Crystal	Symmetry	System	Theory	Average DOS within approximately ±0.2 eV of the Fermi level [states/eV per atom]
rhombohedral C<sub>3</sub>Ge<sub>5</sub>	R3m	using the Si<sub>5</sub>C<sub>3</sub> cell parameters	rev-vdW-DF2	0.171